## NH2 adsorption complex on hydroxylated m-HfO2(-111) (2.3 terminal OH/nm², 2.3 bridging OH/nm², 2.3 H2O/nm²), coverage 0.76 per nm², intact
r2SCAN+rVV10 results
remark: not checked against measurements
E_ads (negative for stable adsorption): -1.08 eV

## AlH3(N(CH3)3) adsorbed on Ir(111) precovered with 11.6 F per nm², 1.03 nm² cell
optB88-vdW//rev-vdW-DF2 results
remark: the same calculation in rev-vdW-DF2 missed its lab check on clean surfaces; it may split as it lands
adsorption energy (negative values indicate binding): -6.62 eV

## N2H4 adsorbed on the hydroxylated monoclinic ZrO2 (-111) surface (4.5 bridging OH/nm²), coverage 0.75 per nm², intact
ωB97M-V//r2SCAN+rVV10 results
remark: not checked against measurements
E_ads (negative for stable adsorption): -1.42 eV

## HCOOH adsorbed on Ru(0001) precovered with 11.8 O per nm², 1.02 nm² cell
rev-vdW-DF2 results
remark: this method missed its lab check on clean surfaces
adsorption energy (negative values indicate binding): -0.62 eV
shift in adsorption energy vs. the clean surface (positive if weaker): 0.22 eV

## BuSH adsorbed on amorphous SiO2 with 4.1 Si-CH3 per nm², coverage 0.69 per nm², intact
HSE06-D3//r2SCAN+rVV10 results
remark: not checked against measurements; one small patch, and a learned potential made the glass
E_ads (negative for stable adsorption): -0.72 eV

## Si(nPr)Cl3 adsorbed on amorphous Si3N4 with 4.3 NH2 and 4.3 NH per nm², coverage 0.86 per nm², intact
HSE06-D3//r2SCAN+rVV10 results
remark: not checked against measurements; one small patch, and a learned potential made the glass; the surface is metastable, as it has a lower form
E_ads (negative for stable adsorption): -0.85 eV

## HCl* on Ni/Si-terminated NiSi(111) precovered with 3.5 Cl*/nm², 1.16 nm² cell
optB88-vdW//rev-vdW-DF2 results
remark: the same calculation in rev-vdW-DF2 missed its lab check on clean surfaces
adsorption energy (negative values indicate binding): -0.32 eV
shift in adsorption energy vs. the clean surface (positive if weaker): -0.01 eV

## Al(CH3)3 adsorbed on the bare Cu2O(111) surface, coverage 0.81 per nm², intact
HSE06-D3//r2SCAN+rVV10 results
remark: not checked against measurements; counts from the monomer, though the vapour can be largely dimers; at best metastable, as a reacted form is lower in r2SCAN+rVV10
E_ads (negative for stable adsorption): -2.68 eV

## MoCl5 adsorbed on Si(100)-(2×1), with one NH2 and one H on each dimer, and every NH2 on the same side of the row, coverage 0.85 per nm², intact
r2SCAN+rVV10 results
remark: not checked against measurements; partly dissociated, with a bond stretched by over 18%; a bond of the surface opens
E_ads (negative for stable adsorption): -1.80 eV

## HNMe2 adsorbed on bare anatase TiO2(101), coverage 0.86 per nm², intact
ωB97M-V//r2SCAN+rVV10 results
E_ads (negative for stable adsorption): -1.54 eV

## Rh(acac)3 adsorbed on Si-precovered Rh(111) (10.2 Si/nm²), 1.57 nm² cell, acac: acetylacetonate
RPBE//rev-vdW-DF2 results
remark: the same calculation in rev-vdW-DF2 missed its lab check on clean surfaces
adsorption energy (negative values indicate binding): 0.46 eV
shift in adsorption energy vs. the clean surface (positive if weaker): -1.10 eV

## HI(ads) on Co(0001)
RPBE//rev-vdW-DF2 results
remark: the same calculation in rev-vdW-DF2 missed its lab check
adsorption energy (negative values indicate binding): 0.06 eV